r2SCAN gives AlBN2 (Pmn21) (at 4 GPa) a longest distance from N to its first shell of neighbours of 1.864 Å and a change in volume of -1.482 %.